r2SCAN meta-GGA gives an O atom (bonded to 1 Ga and 3 Zn; 2.75 Å from the defect) at an O vacancy (charge 0; the missing O was bonded to 1 Ga and 2 Zn; nearest metals Ga at 1.5 Å, Zn at 1.5 Å, Zn at 2.2 Å, Zn at 3.2 Å and Zn at 3.6 Å) in amorphous Ga-Zn oxide (Ga:Zn = 1:5) (remark: such values missed their lab check; a learned potential made the glass) a ¹⁷O NMR quadrupolar coupling parameter C_Q of 2.27 MHz and a quadrupolar asymmetry of 0.38.
HSE06 ΔSCF on r2SCAN+rVV10 geometries predicts that a C atom (bonded to H and 2 C; one of 5 alike) of intact adsorbed aniline on In₂O₃(111) (bixbyite, clean surface) (adsorption density 0.56 nm⁻²) (remark: not checked against measurements) has a core-level C 1s binding-energy shift relative to C bonded to H and 2 C in gaseous aniline, a mean over 5 such atoms of 0.44 eV.
HSE06 ΔSCF on r2SCAN+rVV10 geometries predicts that a Sb atom (in C8H23OSb2Si2; bonded to O and Sb, and to O of the surface) of the adsorbed product of the step O-Sb(OEt)2* + Sb(SiMe3)3 → O-Sb(OEt)(Sb(SiMe3)2)* + SiMe3(OEt) (earlier: Sb(OEt)3 binds at O-H and loses OEt as EtOH) on α-cristobalite SiO₂(101) slab with single (Q3) silanols at a coverage of 4.9 nm⁻² (adsorption density 0.61 nm⁻²) (remark: not checked against measurements; the product may have lower forms; less sure, as electrons probably drifted into a level that the hole pulls down) has a core-level Sb 3d5/2 binding-energy shift (relative to Sb bonded to 3 O in gaseous Sb(OEt)3) of -0.47 eV.
HSE06 ΔSCF on r2SCAN+rVV10 geometries predicts that a Cl atom (in ClMoO2; bonded to Mo, and to Ga of the surface) of reacted MoO2Cl2 (split into ClMoO2 (on Ga and O) and Cl (on Ga)) on bare β-Ga2O3(010) (coverage 0.73 per nm²) (remark: not checked against measurements; the surface is metastable, as it has a lower form; other products may be lower) has a Cl 2p3/2 binding energy minus that of Cl bonded to Mo in gaseous MoO₂Cl₂ of -1.54 eV.
r2SCAN-D4/SMD//B3LYP-D4 predicts that the aqueous oxidation of the Ge-Si bond of GeH2(SiH3)-SiH3 (a cluster model of SiGe) by H2O2 (no further explicit waters, etchant at 1 mol/L, one-step oxidation) (remark: this method missed its lab check; another saddle is lower in this method; ωB97M-V's barriers for Ge and SiGe are far above those from measured etch rates) has an effective activation Gibbs energy at 25 °C (maximum rise above the lowest preceding minimum, reactants included) of 156.2 kJ/mol and a log₁₀(k_TST/s⁻¹) per bond (25 °C, [etchant] = 1 M) of -14.6.
RPBE-D3//r2SCAN+rVV10 gives SiMe3(NMe2) adsorbed on fluorinated rutile GeO2(110), with 5.6 terminal F and 5.6 bridging F per nm² (coverage 0.93 × 10¹⁴ cm⁻², molecular state) (remark: not checked against measurements; the gap nearly closes, so it's sensitive to the cell and method; depends on the slab's thickness) an adsorption energy (negative if bound) of -0.95 eV.
binary-encounter-Bethe (BEB) theory on G0W0 levels//ωB97X-D3(BJ) predicts that gaseous tBuOH (name: tert-butanol) (remark: not checked against measurements) has an electron-impact TICS at 100 eV of 13.2 Å², an electron-impact TICS at 200 eV of 10.6 Å², an electron-impact TICS at 500 eV of 6.29 Å² and an electron-impact TICS at 1000 eV of 3.83 Å².
PBEsol on HSE06 geometries gives Ti on Zr's site in monoclinic ZrO2 [P21/c] (charge -1, spin 1/2, about C1 symmetry, nucleus: Ti with 7 O at 2.03 to 2.34 Å, part of the defect and with the most spin) (remark: not checked against measurements) a nuclear quadrupole coupling constant CQ of ⁴⁷Ti of 54.2 MHz.
r2SCAN with a full core hole gives an O atom (neighbours Ga at 1.89 Å (which has 4 O), Zn at 1.96 Å (4 O), Zn at 2.07 Å (4 O), In at 2.38 Å (3 O); 3.18 Å from the defect) at an O vacancy (charge 0; the missing O was bonded to 2 In and 2 Zn; nearest metals In at 1.6 Å, Zn at 1.8 Å, In at 2.3 Å, Zn at 2.5 Å and Zn at 3.4 Å) in In-Ga-Zn oxide (amorphous, 2:1:3 metal atomic ratio) (broadened by 1 eV, energy scale aligned to the experimental peak of ZnO) (remark: not checked against measurements; a learned potential made the glass) an O K-edge σ_abs at peak 1 of 3 of 1.15 Mb, a σ_abs at O K-edge peak 2 of 3 of 0.63 Mb and a σ_peak (O K-edge XAS, peak 3 of 3) of 0.43 Mb.
HSE06 hybrid DFT gives O_i close to the Si(111)–SiO₂ boundary (host a-SiO₂, depth from interface 2: 5.6 Å, bonded neighbors: 2 Si at q = 0, 2 Si at q = -2) (remark: one site in one model; a metastable level; the defect moves or rebonds away from this site; this method missed its lab check) a (0/-1) charge transition level above the Si VBM of 0.28 eV, a trap depth below the Si conduction band, 0/-1 transition of 0.85 eV, a (0/-1) charge transition level above the VBM of amorphous SiO₂ of 3.83 eV and a conduction band minimum of amorphous SiO₂ minus the (0/-1) charge transition level of 3.64 eV.
r2SCAN+rVV10//rev-vdW-DF2 predicts that the sublimation 1/2 Al2(C6H14NO)2(tBu)4(s) → AlC14H32NO(g) (C6H14NO has SMILES CC(C)(C)NCC[O-]) (molecular crystal, sp. gr. P21/c, Z(primitive) = 2, assumed isotypic with the Ga analogue) (remark: the same calculation in rev-vdW-DF2 missed its lab check on differences between like compounds) has a ΔE_sub (static, no vibrations) of 119.2 kJ/mol and a Δ_subH at 298 K (approximated by static Δ_subE − 2RT) of 114.3 kJ/mol.
r2SCAN ΔSCF on r2SCAN+rVV10 geometries gives a Ta atom (in C8H24N4Ta; bonded to 4 N, and to 3 O of the surface) of the adsorbed product of the step Ta(NMe2)5 → Ta(NMe2)4* + NMe2* on TiO₂(101) (anatase, clean surface) (adsorption density 0.86 nm⁻²) (remark: not checked against measurements; the product may have lower forms; less sure for a transition metal in a compound) a Ta 4f7/2 binding-energy shift from the gas-phase Ta(NMe2)5 reference (Ta bonded to 5 N) of 2.18 eV, an initial-state part of the Ta 4f7/2 shift (relative to Ta bonded to 5 N in gaseous Ta(NMe2)5) of 3.30 eV and a final-state (screening) part of the Ta 4f7/2 shift (relative to Ta bonded to 5 N in gaseous Ta(NMe2)5) of -1.12 eV.
HSE06 hybrid DFT predicts that V_O + 2 F near the a-Hf₀.₅Zr₀.₅O₂/a-SiO₂ interface (d_int = 1.2 Å (in a-Hf₀.₅Zr₀.₅O₂, from interface #1)) (remark: one site in one model; shallow levels aren't counted; includes a wider rearrangement of the stack) has an only stable charge state within the gap of amorphous Hf₀.₅Zr₀.₅O₂ of 0.00 e.
LAK on r2SCAN geometries gives an O atom (bonded to 3 In; 3.64 Å from the defect) at interstitial H (charge -1; as H on metal; nearest metals Zn at 1.9 Å, Ga at 2.0 Å, In at 2.1 Å, In at 3.1 Å and In at 3.1 Å) in amorphous In-Ga-Zn oxide (In:Ga:Zn = 10:1:1) (remark: such values missed their lab check; a learned potential made the glass; usually not the lowest form at this charge) a ¹⁷O NMR quadrupolar coupling parameter C_Q of 3.47 MHz.
optB88-vdW//rev-vdW-DF2 predicts that the reaction SiH2I2* → SiH2I* + I* on Si-terminated CoSi2(111) precovered with 3.4 acac per nm² (1.49 nm² cell, acac: acetylacetonate) (remark: the same calculation in rev-vdW-DF2 missed its lab check on clean surfaces' barriers; the surface itself rearranges; the layer rearranges into a lower form than its reference; the layer has a lower arrangement that the search missed; counts from the reactant's rearranged layer; the top may be too high, as its layer is in a higher form than the reactant's; the barrier may be too low, as DFT didn't follow the whole path; a lower path may have been missed) has an activation energy from the adsorbed reactant of 0.36 eV.
HSE06 on r2SCAN geometries gives an In atom (bonded to 6 O at 2.05 to 2.45 Å) in amorphous In-Ga-Zn oxide (In:Ga:Zn = 1:3:2) (defect-free, quenched sample 8) (remark: such values missed their lab check, which had only other elements; a learned potential made the glass) a ¹¹⁵In NQCC (C_Q) of 269 MHz.
r2SCAN meta-GGA gives cubic ZrN [Fm-3m, no. 225] (stretched along [211], otherwise unconstrained) a length of the most stretched Zr–N bond at 0% tensile strain of 2.293 angstrom, a length of the most stretched Zr–N bond at 1% tensile strain of 2.303 angstrom, a length of the most stretched Zr–N bond at 2.5% tensile strain of 2.320 angstrom, a length of the most stretched Zr–N bond at 5% tensile strain of 2.350 angstrom, a length of the most stretched Zr–N bond at 7.5% tensile strain of 2.385 angstrom and a length of the most stretched Zr–N bond at 10% tensile strain of 2.426 angstrom.
PBEsol on HSE06 geometries gives the Si–Ta complex (Si_Hf–Ta_Hf) in polar orthorhombic HfO₂ [Pca2₁, no. 29] (charge -2, spin 1/2, about C1 symmetry, nucleus: Si with 3 O at 1.75 to 1.83 Å, part of the defect, 3.6 Å from the atom with the most spin) (remark: the electron may be partly the host's own) a net spin within the atom's Voronoi cell of 0.003 electrons.
HSE06 on r2SCAN geometries gives Zn₂SnO₄ (P₄₁₂₂) with W at 1.5×10²¹ cm⁻³ on 12.5% of Sn sites (neutral dopants arranged periodically, fixed undoped r2SCAN cell, without spin-orbit interaction) (remark: not checked against measurements) a band centre of the minority-spin W d states in the conduction band above the VBM of 6.20 eV, a lower band edge of the minority-spin W d states inside the conduction band, above EV of 5.99 eV, an upper band edge of the W d level (minority spin) in the CB above the VB edge of 6.44 eV, an occupancy of the minority-spin W d level in the conduction band of 0.0 % and a W character of the minority-spin W d resonance in the conduction band of 62 %.
transition-state theory on PBEsol with r2SCAN+rVV10's prefactor predicts that a single Cr atom adsorbed on monolayer 1T-PtSe₂ (remark: the same calculation in r2SCAN+rVV10 missed its lab check on barriers; a closer site of lower spin may have been missed) has a jump rate per path along the easiest diffusion direction at 25 °C of 9.2e+06 s⁻¹, a jump rate per path along the easiest diffusion direction at 100 °C of 1.2e+08 s⁻¹, a jump rate per path along the easiest diffusion direction at 250 °C of 2.3e+09 s⁻¹ and a jump rate per path along the easiest diffusion direction at 400 °C of 1.2e+10 s⁻¹.
PBEsol ΔSCF on HSE06 geometries predicts that a Hf atom (bonded to 6 O at 2.01 to 2.21 Å; bonded to the added O; 1.4 Å into the amorphous HfO2 from the interface) at interstitial O (charge +2; 1.8 Å into the amorphous HfO2 from the interface) in a stack of a-HfO₂ on a-SiO₂ (remark: atoms' shifts narrowly missed their lab check; one small model of the interface; includes a wider rearrangement of the stack; atoms move off their sites; the frozen core made Hf's shifts 21% too large in test molecules) has a Hf 4f core-level shift with respect to the mean binding energy in the interior of a-HfO₂ without the defect of 0.51 eV, an initial-state Hf 4f CLS vs. the mean line of the defect-free a-HfO₂ interior of 0.36 eV and a ΔBE(Hf 4f), final-state component, w.r.t. avg. BE inside defect-free a-HfO₂ of 0.15 eV.
r2SCAN meta-GGA predicts that an added tungsten atom in borosilicate glass with B:Si = 4:15 (q = 0, ensemble mean over amorphous models, lowest-energy site in each) (remark: the glass is a bond-switching model) has a net Bader charge of W of 1.42 e and a total magnetisation of 1 μ_B.
HSE06 hybrid DFT gives Pd at an interstitial site (Pdᵢ) in tetragonal ZrSiO₄ [I4₁/amd, no. 141] (each chemical potential set to the energy per atom of the pure element) (remark: a lower state may be missing; a hybrid suits this metal reservoir poorly; not checked against measurements) a defect formation energy at mid-gap of 4.74 eV, a preferred defect charge q with the electron chemical potential at mid-gap of 1 e, a defect formation energy ΔHD,q (q = +4, EF = EV) of -2.51 eV, a defect formation energy ΔHD,q (q = +3, EF = EV) of -1.98 eV, a defect formation energy ΔHD,q (q = +2, EF = EV) of -0.78 eV and a defect formation energy ΔHD,q (q = +1, EF = EV) of 1.51 eV.
r2SCAN+rVV10 predicts that the reaction Si-H + H2 → Si-H + H2 of one molecule with one Si-H bond in hydrogenated amorphous silicon carbonitride (SiCN:H) with 21% H (modelled as Si46N32C26H28) (at one 1.49 Å bond picked as typical, with the attacked Si bonded to 1 H, 1 N and 2 C, and the leaving H to 1 Si) (remark: not checked against measurements; the glass is a bond-switching model; this glass's gap and easiest reactions may be those of defects) has a pre-reaction complex (PRC) formation energy from the free gas molecule and the empty glass host of 0.14 eV.
PBEsol ΔSCF on HSE06 geometries predicts that an O atom (bonded to 1 Ga at 1.97 Å and 2 In at 2.10 to 2.11 Å; 2.4 Å from the defect's centre; 1.4 Å into the amorphous InGaZnO4 from the interface) at an O vacancy (charge +2; 2.2 Å into the amorphous InGaZnO4 from the interface) in a stack of a-SiO₂ on a-InGaZnO₄ (remark: atoms' shifts narrowly missed their lab check; one small model of the interface; includes a wider rearrangement of the stack; an unsure alignment; the defect has rebonded away from its first site) has an O 1s core-level shift with respect to the mean binding energy in the interior of a-InGaZnO₄ without the defect of 0.31 eV, an initial-state O 1s CLS vs. the mean line of the defect-free a-InGaZnO₄ interior of 0.35 eV and a ΔBE(O 1s), final-state component, w.r.t. avg. BE inside defect-free a-InGaZnO₄ of -0.04 eV.
rev-vdW-DF2 gives Nb_5 cluster on the clean MgO(100) surface (unreacted with the surface) (remark: the same calculation in r2SCAN+rVV10 missed its lab check; the flat form isn't level) an energy difference between heaped or upright and flat-lying structures (former minus latter) of -0.99 eV.
r2SCAN meta-GGA predicts that Al on C's site next to Sn on C's site in C [Fd-3m] (in its lowest form at each charge) has an E(+1/0) - E_VBM of 2.64 eV, a pressure coefficient of the energy separation from the VBM up to the (+1/0) level of 10 meV/GPa and a ∂(E_CBM − ε(+1/0))/∂P of -5 meV/GPa.
r2SCAN+rVV10//rev-vdW-DF2 predicts that the reaction Pt(CH3)2(cod)* + O* → Pt(CH3)2* + cyclo[CH(O)CH2CH2CHCHCH2CH2CH]* on Pt(111) (cod: 1,5-cyclooctadiene) (remark: the same calculation in rev-vdW-DF2 missed its lab check; only an estimate, as no saddle converged) has an activation barrier with respect to the separately adsorbed reactants of 1.66 eV.
DFT (PBEsol) gives the band of the umbrella of CH3 bonded to N (the lower in wavenumber of 2 such; one mode per cell) at the reacting site after the step SiMe3(NMe2) → SiMe3* + NMe2* on clean GaN(10-10) slab (computational cell 1.0 nm² in area) (remark: not checked against measurements; the product may have lower forms) an infrared intensity I⊥ (per cell, field perpendicular to the surface plane) of 0.0 km/mol.
HSE06 on r2SCAN geometries predicts that a Zn atom (bonded to 4 O at 1.93 to 2.00 Å) in a-In-Zn-O (cation ratio In:Zn = 1:1) (defect-free quenched configuration #7) (remark: such values missed their lab check; a learned potential made the glass) has a ⁶⁷Zn C_Q of 17.3 MHz.
CCSD(T)//ωB97X-D3(BJ) predicts that the gas-phase reaction WH(O)Cl₃ + H₂ → WH₂(O)Cl₂ + HCl (remark: the same calculation in ωB97M-V missed its lab check on transition metals' reaction enthalpies) has a H(products) − H(reactants) at 298 K of 54.6 kJ/mol.
DD-r2SCAN predicts that a substitutional Co impurity at the Si site (Co_Si) in 3C-SiC (overall spin moment 1 μB when the defect charge is 0, 2 μB when it is -1, metastable arrangement when it is -1) has an E(0/−1) - E_VBM of 1.52 eV and an E_CBM - E(0/−1) of 1.08 eV.